Calculated properties

ordered AgAlS0.5Te1.5 [C2] by HSE -> a 13.00 Å, b lattice parameter 6.294 Å, c-axis lattice parameter 6.174 Å, density 5.036 g/cm³, average nearest-neighbor distance 2.492 Å, β (conventional cell) 116.6 degrees
HgO6Ta2 [Imm2] by r2SCAN+rVV10 -> calculated band gap 2.24 eV